Calculated properties

near-interface O vacancy with H incorporated in an amorphous Al2O3/bixbyite In2O3(001) stack, 4.7 Å into the bixbyite In2O3 from interface 1 by HSE06 hybrid DFT (remark: one site in one model; shallow levels aren't counted; the passivant doesn't stay bonded at the defect; its depth differs with its charge) => energetically favoured defect charge with the Fermi level at the VB edge of bixbyite-type In2O3 3 e, ground-state defect charge q for εF at the conduction-band minimum of In2O3 (bixbyite) 1 e